We ran PBEsol on BaSr4O5 [C2/m] and found that its bulk modulus is 89 GPa. We ran PBEsol on Ag1 Hf6 Sb2 [P6̄2m, #189] and found that its bulk modulus is 131 GPa. We ran rVV10 on Hf3 S2 Se3 Ta1 Te3 [Pm, #6] and found that its bulk modulus is 33 GPa. When Ge4 Ir1 Pd2 Pt1 [Pm, #6] is calculated with r2SCAN, the bulk modulus is 159 GPa.